DFT results

rhombohedral PbCaSSe (R3m, rhombohedral) by GGA-PBEsol (remark: without LO-TO splitting) -> top optical phonon 215 cm⁻¹
orthorhombic Al<sub>3</sub>Au<sub>5</sub>PdZr<sub>3</sub> (Imm2, orthorhombic) by r²SCAN -> lowest optical phonon at the zone centre (negative if imaginary) 28.20 cm⁻¹
tetragonal RhIr<sub>2</sub>V (P4/mmm, tetragonal), (110) plane strained biaxially by +2% by GGA-PBEsol (remark: without LO-TO splitting) -> top optical phonon 204 cm⁻¹
tetragonal Sn<sub>2</sub>V<sub>5</sub>Hf (P-4m2, tetragonal) by r²SCAN -> density of states within about 0.2 eV of the Fermi level 1.165 states/eV per atom
Mg2CdZn3Te6 (P3m1) by r2SCAN+D4 -> hole mass (harmonic mean over directions) 0.362 m_e
Pb2Ge2SeSTe2 (Pm, monoclinic) by PET-MAD-S 1.6 (machine-learned potential) -> shear modulus (Hill average) 12.42 GPa, Young's modulus (Hill average) 30.74 GPa, Poisson's ratio (Hill average) 0.237, longitudinal speed of sound in a polycrystal 2.349 km/s, transverse speed of sound in a polycrystal 1.378 km/s, elastic Debye temperature 147.4 K
monoclinic TiGeO<sub>4</sub> (C2/m, monoclinic) by HSE06 -> lattice constant a 10.04 Å, lattice constant b 3.752 Å, lattice constant c 7.435 Å, density 4.717 g/cm³, mean distance to the nearest neighbour 1.890 Å, β of the conventional cell 111.9 °
rhombohedral Mg<sub>2</sub>STe (R3m, rhombohedral), sheared by +3% between the [1-100] and [0001] axes by r2SCAN+SOC -> energy relative to the unstrained cell 1.028 meV/atom, shear stress 0.399 GPa
CuPt-ordered InAlP2 (R3m), +1% uniaxial strain along [0001] by r²SCAN -> volume 23.1 Å³ per atom
NbCo2Cu (Immm) by LDA -> theoretical band gap 0.00 eV
rhombohedral Sc<sub>2</sub>MgC (R-3m, rhombohedral) by GGA-PBEsol -> elastic Debye temperature 468.6 K
tetragonal NbCsNa<sub>2</sub>O<sub>4</sub> (I-42m, tetragonal), ε<sub>biax</sub> = -3% in the (001) plane, all other strains zero by r²SCAN -> energy relative to the unstrained cell 12.99 meV/atom, mean in-plane stress, positive in tension -4.191 GPa